Computed values

H4SnN2F2 in C2/m, two-dimensional crystal, 1 layer
functional: SevenNet-l3i5+D3(BJ) (machine-learned potential)
formation energy per atom: -1.00 eV/atom

Al3In in I4/mmm, neutral Al vacancy (site 1 of 2), 36-atom cell
functional: DFT (PBEsol)
mean outward relaxation of the nearest neighbours around the defect: -0.028 Å
largest atomic shift in the host crystal: 0.223 Å

Cu2Sb-type MnAlGe in P4/nmm, (001) surface, 5.8 Å film
functional: DFT (PBEsol)
workfunction: 4.68 eV

Cr2TiS4 in C2/m, (001) surface, 10.6 Å film
functional: r2SCAN+rVV10
computed energy band gap: 0.00 eV

Sc3AlN4 in Cmmm
functional: DFT (PBEsol)
a: 6.176 Å
cell length b: 8.804 Å
c: 3.099 Å

TiMoAl10 in P312
functional: DFT (PBE)
remark: doubtful
DOS near EF (about ±0.4 eV): 0.480 states/eV per atom

K2PdBr3Cl in Amm2
functional: DFT (LDA)
remark: doubtful
hole effective mass (harmonic mean over directions): 3.031 m0

(100)-oriented GeSc2SeTe3 surface in Imm2, 5.8 Å film
functional: DFT (PBE)
mean nearest-neighbor separation: 2.706 Å
geometric slab thickness excluding atomic radii: 3.919 Å
minimum atomic pair distance r_min: 2.523 Å